First-principles data

Compound, Case, Theory, Remark, Result
(101)-oriented α-cristobalite SiO2 with 4.9 × 10¹⁴ surface Si-CH3 groups/cm², "F atom (in ClF, which has no bond to the surface; bonded to Cl) of reacted ClF3 (split into ClF (with no bond to the surface), CH3F (with CH3 from the slab, with no bond to the surface) and F (on Si)), at a coverage of 0.61/nm²", r2SCAN ΔSCF on r2SCAN+rVV10 geometries, not checked against measurements; other products may be lower, "F 1s initial-state CLS relative to the F bonded to Cl in the free ClF3 molecule, mean of 3 such atoms -0.27 eV"
bare β-Si3N4(0001), "F atom (bonded to C, and to Si of the surface) of intact adsorbed CHF3, coverage 0.67 per nm²", r2SCAN ΔSCF on r2SCAN+rVV10 geometries, "not checked against measurements; the surface is metastable, as it has a lower form; at best metastable, as a reacted form is lower", "F 1s CLS in the initial-state approximation, relative to F bonded to C in isolated CHF3 molecules 1.97 eV"